DFT results

We ran revPBE on a two-dimensional (2D) nanosheet of vanadium pentoxide (biaxially strained in plane by +1.5%) and found that its strain energy is 2.719 meV per atom and its avg. in-plane σ_2D (tension > 0) is 1.728 N/m.